Al3O4 (space group P-3m1) by r2SCAN meta-GGA → formation enthalpy -2.75 eV atom⁻¹
Y2SnSe4 (space group Pmm2) by HSE06 hybrid DFT → calculated minimum direct band gap 1.49 eV, calculated energy gap including spin-orbit interaction 1.11 eV